Relaxed structures from a DFT study of an ordered monolayer of the thiol C18H38S (R-SH → RS* + ½ H2, R = octadecyl) on bare RuAl(110)

They can include metastable forms, forms that only their symmetry keeps from distorting, and reference structures, such as a clean host or a free molecule. Many lattices were held, and may come from another functional. Learned potentials proposed many of the starting structures, and made any amorphous part.

A slab (12 Al, 36 C, 74 H, 12 Ru and 2 S atoms), relaxed in rev-vdW-DF2 with the first 12 atoms held:
136
Lattice="-5.9535 4.2098 0 -2.9768 -4.2098 0 0 0 48" pbc="T T F"
Ru -2.977 -2.105 1
Al -7.442 0 1
Al -4.465 0 1
Al -1.488 0 1
Ru -5.954 2.105 1
Ru -2.977 2.105 1
Al -4.465 -2.105 3.105
Al -1.488 -2.105 3.105
Ru -5.954 0 3.105
Ru -2.977 0 3.105
Ru 0 0 3.105
Al -4.465 2.105 3.105
Ru -5.956 -2.099 5.211
Ru -2.978 -2.107 5.209
Al -7.436 0.006 5.243
Al -4.468 -0.01 5.247
Al -1.488 -0.005 5.176
Ru -5.95 2.094 5.215
Al -4.462 2.115 7.242
Al -4.483 -2.166 7.293
Al -1.469 -2.028 7.279
Ru -8.892 0.033 7.383
Ru -3.007 0.011 7.389
Ru -5.947 0.022 7.682
S -4.237 -0.242 9.311
S -7.671 0.046 9.331
H -2.708 -2.153 10.248
H -6.886 2.195 10.17
H -4.707 1.931 10.342
C -7.718 1.524 10.446
C -4.284 0.979 10.7
H -5.347 -2.231 10.867
H -2.335 0.286 11.386
H -5.005 0.52 11.398
C -2.948 1.206 11.408
C -7.614 1.056 11.893
H -6.856 0.253 11.967
H -2.616 -3.612 12.206
H -6.366 2.734 12.401
C -7.227 2.191 12.837
H -2.098 -1.285 12.903
C -3.213 1.627 12.863
H -3.972 2.434 12.872
H -4.567 -1.191 13.21
H -3.683 0.775 13.394
H -4.165 -2.87 13.596
C -4.973 -2.116 13.664
H -6.05 0.962 14.172
C -6.857 1.719 14.239
H -7.721 1.209 14.704
H -5.521 3.355 14.654
C -5.317 -1.873 15.139
C -6.4 2.873 15.123
H -6.215 -1.227 15.201
H -1.24 -0.563 15.151
H -3.966 -0.241 15.565
H -2.631 1.373 15.598
H -3.271 -1.84 15.859
C -4.197 -1.245 15.971
H -5.263 1.691 16.539
C -6.052 2.469 16.551
H -7.651 -0.127 16.938
H -6.936 2.003 17.028
H -0.401 0.248 17.333
C -5.591 3.656 17.388
C -4.542 -1.125 17.459
H -5.523 -0.622 17.568
H -4.673 -2.139 17.883
H -3.401 0.661 17.878
H -2.507 -0.841 18.148
C -3.498 -0.366 18.281
H -4.571 2.515 18.921
C -5.33 3.319 18.852
H -6.903 0.706 19.228
H -6.253 2.906 19.303
H -2.633 -3.076 19.55
C -7.845 0.318 19.66
C -3.826 -0.29 19.776
H -4.838 0.141 19.907
H -3.878 -1.313 20.193
H -2.778 1.561 20.167
H -1.807 0.111 20.45
C -2.821 0.535 20.583
C -7.641 0.02 21.143
H -6.908 -0.802 21.257
H -6.214 1.599 21.51
H -5.611 3.854 21.575
H -1.94 -2.147 21.802
C -7.169 1.235 21.935
C -3.145 0.612 22.077
H -4.168 1.017 22.209
H -5.115 -1.718 22.448
H -3.168 -0.409 22.503
H -4.112 -3.143 22.743
C -2.159 1.47 22.874
C -6.989 0.956 23.425
H -6.268 0.125 23.559
H -7.946 0.597 23.85
H -5.552 2.528 23.784
H -1.275 -1.205 24.07
C -6.51 2.173 24.21
C -2.484 1.551 24.367
H -3.51 1.948 24.498
H -4.466 -0.772 24.733
H -2.499 0.531 24.796
H -3.455 -2.19 25.031
C -4.481 -1.793 25.16
C -6.332 1.905 25.704
H -5.612 1.075 25.844
H -7.877 -0.726 26.045
H -7.29 1.55 26.129
H -0.622 -0.253 26.339
C -5.853 3.129 26.481
C -4.809 -1.714 26.652
H -5.835 -1.317 26.78
H -3.815 0.173 27.029
H -4.825 -2.734 27.079
H -2.804 -1.246 27.321
C -3.831 -0.851 27.45
C -5.661 2.877 27.976
H -4.939 2.049 28.119
H -7.196 0.24 28.284
H -6.613 2.526 28.419
H -2.912 -3.48 28.567
C -8.149 -0.097 28.73
C -4.162 -0.778 28.942
H -5.183 -0.373 29.067
H -4.188 -1.8 29.362
H -3.15 1.108 29.357
H -2.15 -0.33 29.656
C -3.173 0.074 29.735
C -7.962 -0.328 30.229
H -7.227 -1.126 30.42
H -7.608 0.583 30.738
H -5.932 3.579 30.707
H -3.437 0.114 30.804

A slab (12 Al, 36 C, 74 H, 12 Ru and 2 S atoms), relaxed in rev-vdW-DF2 with the first 12 atoms held:
136
Lattice="-5.9535 4.2098 0 -2.9768 -4.2098 0 0 0 48" pbc="T T F"
Ru -2.977 -2.105 1
Al -7.442 0 1
Al -4.465 0 1
Al -1.488 0 1
Ru -5.954 2.105 1
Ru -2.977 2.105 1
Al -4.465 -2.105 3.105
Al -1.488 -2.105 3.105
Ru -5.954 0 3.105
Ru -2.977 0 3.105
Ru 0 0 3.105
Al -4.465 2.105 3.105
Ru -2.975 -2.095 5.207
Al -7.459 -0.006 5.245
Al -4.466 -0.001 5.209
Al -1.471 0.009 5.246
Ru -5.957 2.097 5.21
Ru -2.976 2.104 5.188
Al -1.49 -2.101 7.247
Al -4.438 -2.009 7.27
Al -4.49 2.008 7.253
Ru -6.031 -0.057 7.391
Ru -2.903 0.052 7.392
Ru -2.98 -4.19 7.625
S -7.342 -0.38 9.352
S -1.609 0.299 9.366
H -5.665 1.786 9.598
H -3.683 -1.64 9.702
H -4.005 1.514 10.148
C -4.854 2.215 10.204
C -4.274 -2.325 10.334
H -5.252 -1.852 10.499
H -2.561 -3.003 11.469
C -5.333 2.416 11.632
H -6.178 3.125 11.641
C -3.562 -2.574 11.66
H -2.806 -0.56 11.909
H -5.748 1.443 11.965
H -6.738 -0.435 12.205
H -4.123 -3.32 12.253
C -3.419 -1.282 12.481
H -4.412 -0.812 12.609
H -3.455 2.085 12.643
C -4.245 2.86 12.601
H -1.784 -1.965 13.734
C -2.796 -1.531 13.858
C -4.76 3.138 14.008
H -5.573 3.888 13.961
H -2.079 0.478 14.254
H -3.391 -2.3 14.388
H -5.215 2.22 14.429
H -6.16 0.315 14.48
C -2.712 -0.286 14.746
H -3.718 0.167 14.84
C -6.637 -0.572 14.939
H -5.842 -1.34 15.016
H -1.157 -1.046 16.052
C -2.159 -0.583 16.143
C -7.129 -0.205 16.335
H -7.928 0.558 16.255
H -4.397 -2.804 16.569
H -2.8 -1.342 16.631
H -5.538 1.192 16.744
H -4.62 3.12 16.809
C -2.07 0.647 17.048
H -3.07 1.115 17.133
C -6.014 0.32 17.234
H -5.221 -0.448 17.325
H -0.538 -0.136 18.366
C -1.535 0.339 18.449
H -7.282 1.497 18.531
C -6.493 0.725 18.624
H -3.762 -1.886 18.863
H -2.19 -0.411 18.932
H -4.887 2.112 19.019
H -6.974 -0.143 19.115
C -4.413 -2.639 19.35
H -5.41 -2.166 19.437
C -5.372 1.249 19.517
H -4.587 0.474 19.615
H -2.876 -3.417 20.663
C -3.872 -2.941 20.749
H -6.634 2.445 20.803
C -5.85 1.67 20.904
H -3.119 -0.956 21.152
H -1.548 0.52 21.238
H -7.217 -1.156 21.297
H -6.336 0.808 21.4
C -3.77 -1.706 21.644
H -4.766 -1.231 21.732
C -4.728 2.194 21.796
H -3.945 1.417 21.898
H -2.229 -2.48 22.955
C -3.225 -2.004 23.042
H -5.99 3.394 23.079
C -5.206 2.619 23.182
H -2.468 -0.019 23.437
H -3.877 -2.75 23.536
H -6.578 -0.203 23.584
H -5.695 1.758 23.679
C -3.12 -0.766 23.931
H -4.116 -0.289 24.018
C -7.062 -1.069 24.076
H -6.276 -1.843 24.17
H -1.581 -1.535 25.248
C -2.577 -1.059 25.331
H -8.319 0.121 25.378
C -7.536 -0.657 25.469
H -1.816 0.924 25.721
H -3.23 -1.804 25.826
H -5.934 0.731 25.878
H -5.047 2.687 25.959
C -2.477 0.184 26.213
H -3.471 0.666 26.282
H -5.618 -0.917 26.431
C -6.408 -0.145 26.362
H -0.963 -0.586 27.561
C -1.955 -0.098 27.622
H -7.647 1.021 27.703
C -6.862 0.243 27.769
H -4.129 -2.344 28.004
H -2.622 -0.827 28.123
H -5.264 1.633 28.166
H -7.338 -0.63 28.257
C -1.851 1.158 28.487
H -2.833 1.667 28.506
C -5.72 0.748 28.649
H -4.924 -0.019 28.689
H -3.382 -3.826 29.927
C -1.392 0.875 29.915
C -6.161 1.107 30.067
H -6.946 1.88 30.055
H -2.103 0.208 30.433
H -4.289 -2.408 30.508
H -6.571 0.224 30.587
H -5.322 1.49 30.669

A slab (12 Al, 36 C, 74 H, 12 Ru and 2 S atoms), relaxed in rev-vdW-DF2 with the first 12 atoms held:
136
Lattice="-5.9535 4.2098 0 -2.9768 -4.2098 0 0 0 48" pbc="T T F"
Ru -2.977 -2.105 1
Al -7.442 0 1
Al -4.465 0 1
Al -1.488 0 1
Ru -5.954 2.105 1
Ru -2.977 2.105 1
Al -4.465 -2.105 3.105
Al -1.488 -2.105 3.105
Ru -5.954 0 3.105
Ru -2.977 0 3.105
Ru 0 0 3.105
Al -4.465 2.105 3.105
Ru -5.947 -2.103 5.208
Ru -2.977 -2.112 5.216
Al -7.45 -0.011 5.239
Al -4.461 0.005 5.182
Al -1.484 0.007 5.246
Ru -5.962 2.112 5.212
Al -7.453 2.087 7.248
Al -4.441 -2.028 7.305
Al -4.487 2.026 7.258
Ru -5.998 -0.024 7.374
Ru -2.924 0 7.395
Ru -5.954 4.157 7.689
S -7.23 -0.054 9.324
S -1.68 0.303 9.31
H -3.841 1.771 9.651
C -4.061 2.616 10.326
H -1.626 -1.784 10.629
H -5.058 -0.89 10.751
H -5.02 2.399 10.824
C -1.826 -0.727 10.872
H -2.894 -0.631 11.133
C -5.902 -1.343 11.308
H -3.486 -3.39 11.634
H -5.533 -2.311 11.684
C -0.904 -0.16 11.968
H -6.849 0.433 12.105
H -5.977 3.4 12.065
C -6.316 -0.463 12.48
H -4.496 0.652 12.791
H -7.05 -1.017 13.097
H -2.34 0.747 13.336
C -5.162 -0.019 13.367
C -1.504 0.027 13.371
H -4.544 -0.894 13.65
H -1.939 -0.924 13.735
H -2.829 -2.882 13.854
H -6.275 1.56 14.338
C -3.413 -3.681 14.353
H -5.665 3.926 14.547
C -5.656 0.687 14.626
H -3.894 1.867 15.047
H -6.337 0.007 15.174
H -4.63 -2.303 15.498
C -4.544 1.136 15.564
C -3.933 -3.14 15.688
H -3.894 0.271 15.8
H -2.189 -1.919 16.071
H -1.552 0.293 16.205
C -2.81 -2.659 16.613
H -5.724 2.606 16.629
H -8.087 0.705 16.84
C -5.066 1.745 16.862
H -6.29 -1.277 17.289
H -5.712 1.008 17.379
H -3.962 -1.177 17.697
C -3.954 2.191 17.804
C -3.303 -2.038 17.923
H -3.295 1.329 18.023
H -1.536 -0.85 18.316
H -3.941 -2.768 18.459
C -2.176 -1.579 18.851
H -8.101 -0.563 18.898
H -7.471 1.771 19.081
C -4.462 2.786 19.115
H -5.676 -0.242 19.523
H -5.099 2.044 19.634
H -3.324 -0.092 19.932
C -6.316 -0.98 20.046
C -2.67 -0.955 20.16
H -5.658 -1.844 20.263
H -0.905 0.231 20.566
H -3.312 -1.683 20.692
C -1.544 -0.504 21.092
H -7.47 0.487 21.142
H -6.839 2.844 21.315
C -6.813 -0.378 21.358
H -5.042 0.795 21.761
H -4.476 3.095 21.882
H -2.698 0.969 22.184
C -5.685 0.062 22.287
C -2.041 0.106 22.405
H -5.032 -0.805 22.506
H -3.256 -2.917 22.822
H -2.681 -0.63 22.93
C -0.918 0.553 23.342
H -6.833 1.536 23.378
H -0.259 -0.309 23.562
C -6.179 0.67 23.598
H -4.409 1.842 24.006
H -6.823 -0.063 24.122
H -5.053 -2.191 24.441
C -5.053 1.109 24.529
C -4.396 -3.056 24.658
H -4.401 0.242 24.751
H -2.631 -1.878 25.077
H -2.061 0.415 25.177
C -3.274 -2.615 25.597
H -6.208 2.581 25.614
H -2.617 -3.48 25.813
C -5.555 1.715 25.838
H -6.768 -1.317 26.27
H -6.203 0.982 26.356
H -4.414 -1.14 26.699
C -4.439 2.156 26.783
C -3.77 -2.015 26.913
H -3.787 1.291 27.01
H -1.981 -0.876 27.329
H -4.423 -2.746 27.428
H -5.611 3.622 27.847
C -2.64 -1.596 27.852
H -2.005 -2.475 28.074
C -4.963 2.758 28.086
H -6.169 -0.276 28.576
H -5.62 2.024 28.587
H -3.742 -0.091 28.946
C -6.838 -1.015 29.048
C -3.119 -0.977 29.166
H -6.215 -1.87 29.356
H -1.299 0.144 29.616
H -3.785 -1.691 29.684
H -7.255 -0.557 29.96
C -1.975 -0.582 30.099
H -1.369 -1.46 30.379
H -2.35 -0.125 31.028

A slab (8 Al, 18 C, 37 H, 8 Ru and 1 S atoms), relaxed in rev-vdW-DF2 with the first 8 atoms held:
72
Lattice="-2.9768 4.2098 0 -2.9768 -4.2098 0 0 0 48" pbc="T T F"
Ru -2.977 -2.105 1
Al -4.465 0 1
Al -1.488 0 1
Ru -2.977 2.105 1
Al -1.488 -2.105 3.105
Ru -2.977 0 3.105
Ru 0 0 3.105
Al -1.488 2.105 3.105
Ru -2.983 -2.103 5.206
Al -4.463 0.005 5.168
Ru -2.973 2.11 5.206
Al -1.492 0.001 5.271
Al -4.465 2.081 7.255
Al -1.492 2.109 7.292
Ru -5.921 -0.018 7.43
Ru -3.016 -0.028 7.443
S -1.488 0.06 9.203
H -4.439 1.883 9.772
H -2.178 3.011 10.336
C -1.343 -1.394 10.359
H -2.2 -1.309 11.05
C -2.982 2.863 11.085
H -2.793 1.872 11.538
H -3.158 -3.494 11.726
H -3.754 0.083 12.028
C -2.9 3.941 12.164
C -4.493 -0.192 12.805
H -0.684 -0.468 12.944
H -4.194 -1.198 13.162
H -1.767 -2.413 13.624
H -2.304 1.244 13.789
C -4.412 0.796 13.967
C -3.012 0.905 14.569
H -5.129 0.494 14.755
H -2.663 -0.102 14.872
H -3.828 -1.835 15.541
H -3.316 2.845 15.48
C -2.935 1.845 15.77
C -1.522 1.985 16.331
H -1.127 0.982 16.59
H -3.614 1.483 16.565
H -2.352 -0.732 17.303
H -4.834 -0.324 17.31
C -4.418 -1.321 17.559
C -2.997 -1.159 18.095
H -2.573 -2.158 18.32
H -2.092 2.484 18.357
H -0.861 0.339 19.083
H -3.353 0.71 19.125
C -2.918 -0.285 19.345
C -1.494 -0.112 19.871
H -1.054 -1.109 20.075
H -3.554 -0.721 20.139
H -2.346 -2.816 20.888
H -1.866 1.734 20.939
C -1.419 0.739 21.137
C -2.974 -3.291 21.666
H -5.499 -0.078 21.848
H -2.048 0.281 21.925
H -3.836 2.413 22.74
H -3.356 -1.47 22.77
C -2.909 -2.468 22.951
C -4.469 1.913 23.499
H -3.543 -2.945 23.722
H -4.015 0.914 23.657
H -5.321 -0.846 24.621
H -1.893 -0.511 24.646
C -1.44 -1.508 24.807
C -2.998 2.86 25.353
H -2.076 -2.011 25.559
H -2.548 1.878 25.574
H -2.981 3.452 26.282

A slab (8 Al, 18 C, 37 H, 8 Ru and 1 S atoms), relaxed in rev-vdW-DF2 with the first 8 atoms held:
72
Lattice="5.9535 0 0 0 4.2098 0 0 0 48" pbc="T T F"
Al 1.488 0 1
Al 4.465 0 1
Ru 0 2.105 1
Ru 2.977 2.105 1
Ru 0 0 3.105
Ru 2.977 0 3.105
Al 1.488 2.105 3.105
Al 4.465 2.105 3.105
Al 1.49 0.011 5.18
Al 4.463 0.008 5.243
Ru 0.011 2.115 5.211
Ru 2.964 2.115 5.212
Al 4.463 2.094 7.208
Al 1.491 2.083 7.375
Ru 0.01 4.176 7.424
Ru 2.965 4.179 7.442
S 4.477 0.075 9.179
H 0.429 2.134 10.256
H 3.905 2.252 10.427
C 4.521 3.14 10.643
C 5.947 2.788 11.033
H 0.613 3.705 11.038
H 4.017 3.734 11.428
H 1.949 1.076 12.022
H 5.415 1.186 12.401
C 0.08 2.103 12.399
C 1.518 1.752 12.788
H 2.136 2.67 12.76
H 5.597 2.765 13.174
H 3.5 0.07 13.823
H 1.012 0.191 14.203
C 1.632 1.107 14.17
H 3.688 1.681 14.522
C 3.067 0.766 14.569
H 1.196 1.791 14.926
H 5.04 3.303 15.614
C 3.181 0.146 15.961
H 2.554 3.445 16.012
H 5.244 0.709 16.298
C 4.617 4.008 16.357
H 2.755 0.847 16.707
H 0.634 2.336 17.407
H 4.102 2.492 17.813
C 4.733 3.399 17.753
C 0.214 3.046 18.148
H 0.846 3.953 18.087
H 4.314 4.107 18.496
H 2.181 1.373 19.21
C 0.327 2.44 19.547
H 5.648 1.533 19.607
C 1.76 2.086 19.947
H 2.393 2.992 19.885
H 5.86 3.15 20.287
H 3.723 0.416 21.027
C 1.867 1.485 21.349
H 1.234 0.578 21.409
H 3.932 2.039 21.693
C 3.298 1.134 21.757
H 1.442 2.198 22.083
H 5.24 3.654 22.865
C 3.397 0.542 23.164
H 2.757 3.85 23.227
H 5.469 1.077 23.501
C 4.823 0.181 23.582
H 2.975 1.263 23.892
H 0.814 2.7 24.698
C 4.917 3.821 24.999
H 4.258 2.935 25.078
H 1.055 0.11 25.39
C 0.391 3.44 25.4
H 4.515 0.353 25.716
H 0.428 3.002 26.41

A slab (20 Al, 36 C, 74 H, 20 Ru and 2 S atoms), relaxed in rev-vdW-DF2 with the first 20 atoms held:
152
Lattice="2.9768 8.4196 0 -5.9535 4.2098 0 0 0 48" pbc="T T F"
Ru -2.977 2.105 1
Ru 0 2.105 1
Al -4.465 4.21 1
Al -1.488 4.21 1
Al 1.488 4.21 1
Ru -2.977 6.315 1
Ru 0 6.315 1
Al -1.488 8.42 1
Al 1.488 8.42 1
Ru -2.977 10.524 1
Ru 0 0 3.105
Al -1.488 2.105 3.105
Ru -2.977 4.21 3.105
Ru 0 4.21 3.105
Al -4.465 6.315 3.105
Al -1.488 6.315 3.105
Al 1.488 6.315 3.105
Ru -2.977 8.42 3.105
Ru 0 8.42 3.105
Al -1.488 10.524 3.105
Ru -2.969 2.121 5.201
Ru -0.009 2.112 5.217
Al -1.488 4.216 5.17
Ru -2.967 6.318 5.21
Ru 0 6.308 5.214
Al -1.486 8.419 5.183
Al 1.491 8.428 5.203
Ru -2.984 10.525 5.188
Al -4.465 4.214 5.258
Al 1.481 4.212 5.262
Al -4.462 6.298 7.228
Al -1.492 10.482 7.215
Al 1.489 6.37 7.274
Ru -0.026 8.411 7.29
Al -1.483 2.046 7.356
Ru -2.911 4.185 7.444
Al -1.502 6.329 7.359
Ru -3.003 8.407 7.424
Ru -2.946 12.597 7.447
Ru -0.053 4.187 7.458
S -4.411 3.956 9.229
S 1.465 4.488 9.206
H -1.41 9.928 9.518
H -2.068 2.544 10.061
H -4.569 6.416 10.052
C -1.233 10.796 10.193
H -2.204 7.428 10.302
C -4.343 7.392 10.513
H 0.364 8.563 10.579
C -2.83 2.285 10.823
H -2.048 10.798 10.936
C -2.947 7.409 11.123
H -0.378 1.005 11.201
H 0.822 3.409 11.252
H -2.851 5.279 11.394
C 0.451 9.316 11.39
H -2.735 3.044 11.62
H -0.537 6.24 11.728
H -2.8 8.342 11.702
C -1.126 0.832 11.999
C -2.682 6.187 12.004
H 2.056 7.097 11.984
H -0.304 9.047 12.152
H -4.618 3.919 12.565
C -1.26 6.16 12.564
H -1.005 1.662 12.722
H -1.1 4.014 12.728
C 2.16 7.933 12.706
H -3.413 6.146 12.834
H 1.192 4.983 13.159
H -1.096 7.053 13.198
H -2.16 9.969 13.33
C -2.401 12.122 13.339
C -0.962 4.901 13.376
H 1.4 7.749 13.489
H -2.885 2.539 13.865
C 0.446 4.868 13.969
C -2.062 10.81 14.046
H 0.598 2.715 14.091
H -5.301 4.535 14.066
H -1.705 4.8 14.191
H -3.061 7.877 14.536
H 0.586 5.745 14.631
H -0.466 8.635 14.708
C -0.66 10.79 14.658
C 0.74 3.591 14.755
H -2.811 10.618 14.836
H -1.162 1.175 15.164
C -3.806 7.761 15.347
H -3.531 3.223 15.357
C -0.335 9.493 15.398
H -3.656 5.608 15.467
H -0.005 3.478 15.567
H -1.36 6.557 15.905
H -3.665 8.636 16.011
C 1.079 9.459 15.98
C -3.512 6.484 16.13
H 1.253 7.305 16.069
H -1.071 9.339 16.21
H -5.385 4.047 16.513
H -1.759 1.907 16.655
C -2.103 6.445 16.718
C 1.393 8.172 16.743
H -1.956 4.291 16.844
H -4.254 6.372 16.944
H 0.345 5.24 17.286
C 2.806 8.134 17.327
H -1.958 7.322 17.379
H -2.982 10.189 17.431
C -1.809 5.169 17.504
H 0.655 8.041 17.558
H -3.666 2.686 17.894
H -0.028 0.585 17.997
C -0.401 5.127 18.096
C -2.845 11.06 18.101
H -0.245 2.975 18.211
H -2.552 5.061 18.318
H -3.91 8.123 18.705
C -1.44 11.016 18.703
H -0.259 6.002 18.759
C -0.114 3.848 18.88
H 2.361 6.726 18.908
H -1.345 8.863 18.868
H 0.984 9.757 19.296
H -4.268 3.482 19.35
C 1.282 3.802 19.5
C -1.172 9.747 19.513
H -4.543 5.859 19.603
H -0.873 3.731 19.677
H -2.253 6.807 20.125
C 0.235 9.662 20.106
H 1.417 4.674 20.171
H 0.296 7.508 20.191
C -4.408 6.724 20.282
H -1.919 9.673 20.328
H 2.652 8.326 20.685
H -2.57 2.103 20.781
H -2.87 4.505 20.91
C -3.017 6.656 20.911
C 0.477 8.361 20.872
H 0.777 2.403 21.071
H -0.565 5.419 21.479
C 1.879 8.245 21.467
C -2.74 5.334 21.63
H -2.895 7.497 21.621
H -0.277 8.267 21.675
H 2.022 7.281 21.981
C -1.343 5.263 22.245
H 2.068 9.046 22.201
H -3.504 5.176 22.414
H -1.153 4.287 22.719
H -1.207 6.041 23.014

A slab (20 Al, 36 C, 74 H, 20 Ru and 2 S atoms), relaxed in rev-vdW-DF2 with the first 20 atoms held:
152
Lattice="-8.9303 8.4196 0 -2.9768 -4.2098 0 0 0 48" pbc="T T F"
Ru -2.977 -2.105 1
Al -4.465 0 1
Al -1.488 0 1
Ru -8.93 2.105 1
Ru -5.954 2.105 1
Ru -2.977 2.105 1
Al -10.419 4.21 1
Al -7.442 4.21 1
Al -4.465 4.21 1
Ru -8.93 6.315 1
Al -4.465 -2.105 3.105
Al -1.488 -2.105 3.105
Ru -5.954 0 3.105
Ru -2.977 0 3.105
Ru 0 0 3.105
Al -7.442 2.105 3.105
Al -4.465 2.105 3.105
Ru -8.93 4.21 3.105
Ru -5.954 4.21 3.105
Al -7.442 6.315 3.105
Ru -2.973 -2.109 5.212
Al -4.459 -0.002 5.181
Al -1.491 0.012 5.193
Ru -8.928 2.107 5.216
Ru -5.962 2.102 5.204
Ru -2.97 2.119 5.199
Al -7.449 4.213 5.169
Ru -8.935 6.328 5.211
Al -10.41 4.218 5.275
Al -4.475 4.207 5.263
Al -4.477 2.059 7.233
Al -4.464 -2.122 7.346
Al -1.469 -2.051 7.299
Ru -2.99 -0.004 7.286
Al -7.449 2.098 7.295
Al -7.441 6.3 7.266
Ru -5.957 -0.037 7.431
Ru -11.888 4.221 7.448
Ru -6.008 4.182 7.444
Ru -8.884 4.184 7.472
S -4.476 4.218 9.216
S -10.412 4.237 9.262
H -4.719 1.821 9.585
H -7.833 6.079 9.688
H -5.262 -1.664 10.168
C -4.441 2.676 10.238
C -7.634 6.952 10.343
H -3.144 0.281 10.562
H -8.51 2.367 10.684
C -3.102 2.407 10.903
H -8.565 7.15 10.904
H -5.255 2.787 10.972
H -6.909 4.531 11.165
C -9.446 2.427 11.271
C -3.084 0.971 11.43
H -5.896 -1.078 11.719
H -0.939 0.772 11.688
H -1.896 -1.516 11.903
H -3.999 0.787 12.027
H -9.312 3.229 12.021
C -6.744 5.29 11.956
H -7.664 0.525 12.341
C -1.865 0.615 12.276
H -7.698 5.353 12.513
H -6.242 2.723 12.696
C -1.946 -0.828 12.772
C -5.644 4.797 12.897
H -1.801 1.304 13.143
H -2.945 -0.993 13.223
H -9.916 5.082 13.393
H -8.8 7.342 13.372
C -5.981 3.432 13.506
H -8.452 1.324 13.706
C -0.883 -1.219 13.796
H -3.92 2.821 13.785
H -5.326 0.751 13.935
H -6.9 3.522 14.114
C -9.987 5.759 14.268
C -4.867 2.823 14.359
H -2.085 -2.791 14.659
H -0.942 -0.534 14.666
C -5.174 1.397 14.822
H -9.142 3.212 14.86
H -7.954 5.447 14.954
H -4.417 -1.292 15.235
H -3.11 0.845 15.178
H -4.68 3.466 15.24
C -8.987 5.314 15.332
H -6.137 1.386 15.368
C -4.081 0.796 15.708
C -9.197 3.862 15.757
C -4.354 -0.647 16.135
H -10.226 3.74 16.148
H -9.069 5.975 16.217
H -8.388 1.278 16.272
H -7.165 3.494 16.414
H -3.559 -3.302 16.625
H -2.297 -1.129 16.618
H -5.349 -0.706 16.617
H -3.961 1.426 16.612
C -8.195 3.365 16.798
C -3.296 -1.203 17.09
C -8.414 1.904 17.187
C -3.55 -2.648 17.52
H -6.457 5.992 17.602
H -4.649 3.499 17.675
H -8.259 4.001 17.703
H -6.37 1.486 17.765
H -3.249 -0.559 17.991
H -1.587 1.481 17.96
H -8.675 7.355 18.047
H -10.434 5.345 18.091
C -7.388 1.377 18.188
C -2.52 -3.172 18.522
C -4.645 4.131 18.586
C -8.708 8.007 18.943
H -5.656 4.027 19.025
H -5.572 -0.526 19.121
H -3.871 1.505 19.07
H -7.404 2.012 19.097
H -2.525 -2.526 19.422
H -0.803 -0.516 19.35
H -7.88 5.404 19.485
C -6.582 -0.617 19.568
H -9.649 3.404 19.566
C -3.852 2.141 19.977
C -10.673 3.292 19.972
H -4.861 2.053 20.425
C -7.921 6.048 20.386
H -3.138 -0.488 20.473
H -6.567 0.023 20.473
H -1.806 1.659 20.501
H -8.945 5.934 20.79
H -7.096 3.452 20.885
H -10.711 3.94 20.87
H -8.861 1.451 21.013
C -2.814 1.592 20.956
C -3.086 0.148 21.377
C -6.91 5.537 21.413
H -4.087 0.089 21.843
C -7.127 4.074 21.8
H -1.031 -0.384 21.882
H -2.782 2.236 21.857
H -8.146 3.953 22.211
C -2.036 -0.407 22.337
H -6.959 6.168 22.322
H -5.074 3.655 22.412
H -2.253 -1.45 22.619
C -6.1 3.556 22.805
H -6.266 2.493 23.045
H -1.993 0.189 23.264
H -6.148 4.123 23.749
